First-principles data

- tetragonal Zr4CN(110) slab (#109): r2SCAN meta-GGA surface energy 2.45 J/m2